Simulation summary

the chromium iridium aluminum boride Cr2IrAl2B2 (space group Cmmm, orthorhombic) was studied in r²SCAN, where its formation energy equals -0.60 eV/atom.
the lithium cobalt chromium oxide Li4CoCrO6 (space group C2, monoclinic) was studied in r2SCAN+U, where its energy above hull equals 61 meV/atom and its density equals 3.98 g/cm³.